DFT results

PBEsol predicts that MgCN₂ (magnesium cyanamide) (space group #194) (remark: without LO-TO splitting) has a highest zone-center phonon frequency of 2256 cm-1.
r2SCAN predicts that Ba₂CuAu (space group #194) (uniaxial strain ∥ [11̄00]: +0.75%) has a density of states within about 0.2 eV of the Fermi level of 0.649 states/eV per atom, an energy relative to the unstrained cell of 0.228 meV/atom and a uniaxial stress, positive in tension of 0.271 GPa.
rev-vdW-DF2 predicts that TaPd₂Cu (space group #139) has a formation energy of -0.32 eV/atom.
MACE-MPA-0 (machine-learned potential) gives ordered SrCaMgAs₀.₅P₁.₅ (space group #8) (shear strain of +2.25% between the [001] and [010] directions) a lowest optical phonon at the zone centre (negative if imaginary) of 70.19 cm⁻¹.
r2SCAN predicts that AuAg4In (space group Pm) has a density of states within about 0.4 eV of the Fermi level of 0.264 states/eV per atom and a highest zone-centre vibration of the computed cell of 178.2 cm⁻¹.
PBEsol gives SrSnF₆ (space group #225) a shear modulus (Hill average) of 19.08 GPa, a Young's modulus (Hill average) of 50.87 GPa, an elastic constant C11 of 133.7 GPa, an elastic constant C12 of 9.32 GPa and an elastic constant C44 of 6.14 GPa.
LDA predicts that SrSnPbTe₃ (space group #44) (remark: doubtful) has a hole mass (harmonic mean over directions) of 0.159 m_e.
PBEsol predicts that ordered CdBr₁.₅Cl₁.₅ (space group #5) (at a pressure of 1 GPa) has a volume of 28.3 Å³/atom.